InTa₈Te (Cmcm) by r2SCAN+rVV10 => magnetization M 0.0 Bohr magnetons per atom
BiInTe2 (R-3m), neutral In vacancy, In-rich by r2SCAN+rVV10 => defect formation enthalpy ΔHf 0.3 eV
LuCsSi₄Te₁₀ (I4̄), B substitutional on Si by derived from HSE06, and from the study of a defect (r2SCAN, against HSE06's band edges) => depth of the dopant acceptor level from the nearest band edge 0.85 eV
In₃CdMgCu₃Si₄S₁₆ (P4̄) by derived from HSE06, and from the study of doping limits (r2SCAN, against HSE06's band edges) => width of the Fermi-level window between the doping limits 0.68 eV
Ru₃Ba₂Ge₃ (P6₃/mcm) by r2SCAN+rVV10 => magnetization M 0.0 Bohr magnetons per atom
Nb₂AlLi₇O₁₀ (P1̄) by r²SCAN => modulus of rigidity 77 GPa, elastic modulus 190 GPa
SnIn₂MgAs₄(103) (I4̄2m) by r2SCAN+rVV10 => specific surface energy 0.8 J m⁻²
Zr2Co2Ga3Al7 (Pma2) by r²SCAN => ΔEf -0.5 eV atom⁻¹
Mn₆B₅C(211) (Amm2) by r²SCAN => specific surface energy 2.5 J m⁻²
NaAcN2H2 (C2/m) by r²SCAN => magnetization M 0.0 Bohr magnetons per atom
Al₇PbTl₃S₁₃ (R3c), P substitutional on S by r2SCAN, against HSE06's band edges => acceptor transition level of the dopant relative to the valence-band maximum 1.03 eV, depth ΔE of the deepest defect level from the closer of Ec and Ev 1.03 eV
Be₄ZrLa₂ (R3̄m) by r2SCAN+rVV10 => mass density 5.34 g/cc, formation energy with respect to competing phases 108 meV/atom, E_coh 4.36 eV atom⁻¹, DOS at EF 0.21 per eV per atom